Task: estimate the DD-PBE0 on HSE06 geometries result for Co on Si's site in Si2N2O (space group Cmc21) (charge -2, spin 3/2, about C1 symmetry).
Answer: N↑ − N↓ summed over all Co atoms 2.70 electrons, N↑ − N↓ summed over all N atoms 0.17 electrons, N↑ − N↓ summed over all O atoms 0.08 electrons and N↑ − N↓ summed over all Si atoms 0.05 electrons